Task: estimate the r2SCAN result for Cm2Zr2O7 in Fd-3m, No. 227.
Answer: volume 13.8 Å³ per atom